Computed values

r²SCAN run on Ti7Cd3C4 (R-3m, no. 166) finished: formation enthalpy = -0.70 eV atom⁻¹
r²SCAN run on HfSi2O6 (Pbcn, no. 60) finished: formation enthalpy = -3.25 eV atom⁻¹
r²SCAN+U run on Mg3NiO4 (R-3m) finished: formation enthalpy = -2.60 eV atom⁻¹
r²SCAN run on W2CuGaAl4 (P-4m2) finished: formation enthalpy = -0.16 eV atom⁻¹
r²SCAN run on AcVO4 (P2_1/c, no. 14) finished: formation enthalpy = -3.33 eV atom⁻¹
r²SCAN+rVV10 run on Ga15P5Se11 (Cm, no. 8) finished: formation enthalpy = -0.60 eV atom⁻¹
r²SCAN+rVV10 run on Sc2Zr8Ir9AuSb10 (Cm) finished: formation enthalpy = -1.06 eV atom⁻¹
HSE run on Lu4In2O9 (C2/c, no. 15) finished: formation enthalpy = -2.92 eV atom⁻¹
r²SCAN+U run on Ti7O13 (P-1, no. 2) finished: formation enthalpy = -3.27 eV atom⁻¹ [observed: formation enthalpy = -6178 kJ/mol (298 K)]
r²SCAN run on 4H-zinc sulphide finished: formation enthalpy = -0.98 eV atom⁻¹ [observed: ZnS (phase not stated): formation enthalpy = -206 kJ/mol (298 K)]
r²SCAN run on Sr2AgSc2Ge2VO12 (Ibca, no. 73) finished: formation enthalpy = -2.72 eV atom⁻¹
GGA-PBEsol run on Be2Ga2O5 (Ima2) finished: formation enthalpy = -2.14 eV atom⁻¹
r²SCAN run on Th3PaC4 (Cmmm) finished: formation enthalpy = -0.45 eV atom⁻¹
HSE run on TlNbO3 (Fd-3m) finished: formation enthalpy = -2.16 eV atom⁻¹
r²SCAN run on Ti2NbCd3 (Amm2) finished: formation enthalpy = -0.01 eV atom⁻¹
HSE06+D3 run on WMoTe4 (P-6m2, no. 187) finished: formation enthalpy = -0.24 eV atom⁻¹
r²SCAN run on GaBO3 (gallium borate) (Cmcm, no. 63) finished: formation enthalpy = -2.29 eV atom⁻¹
r²SCAN+rVV10 run on BiIn4Te3 (Pm-3m, no. 221) finished: formation enthalpy = -0.31 eV atom⁻¹
r²SCAN run on BeB2CN4 (Pmn2_1, no. 31) finished: formation enthalpy = -0.89 eV atom⁻¹
r²SCAN run on ReAlSi (I4mm, no. 107) finished: formation enthalpy = -0.50 eV atom⁻¹
r²SCAN run on In2Pb2Bi2Te (R-3m, no. 166) finished: formation enthalpy = -0.09 eV atom⁻¹
r²SCAN+U run on Ca5Mg4V6O24 (I4122) finished: formation enthalpy = -2.95 eV atom⁻¹
r²SCAN run on Be2Si3O8 (C2, no. 5) finished: formation enthalpy = -2.97 eV atom⁻¹
r²SCAN+U run on Li2FeRhO4 (P2/m, no. 10) finished: formation enthalpy = -1.72 eV atom⁻¹